DFT results

| compound | symmetry | method | remark | result |
|---|---|---|---|---|
| Pt2NiGa | P4/mmm | SCAN | - | D(E) averaged from about 0.2 eV below to about 0.2 eV above EF 0.396 states/eV per atom; average Fermi velocity 3.732 10⁵ m/s; spin polarization near the Fermi level -44.87 %; largest atomic spin magnetic moment 0.726 Bohr magnetons |
| ordered InP₀.₅As₀.₅ | P4/mmm, no. 123 | GFN1-xTB (tight binding) | - | GH 40.56 GPa; VRH Young's modulus 107.0 GPa; c11 155.9 GPa; c12 127.2 GPa; c13 6.89 GPa; c33 290.7 GPa |
| SiIBr₂ | C2/m, no. 12 | GLLB-SC | - | calculated minimum direct energy gap 5.705 eV |
| Mn2Fe3Pt2Ni3 | P4/mmm | PBEsol | not the ground state; without LO-TO splitting | top zone-centre optical mode 282 cm⁻¹ |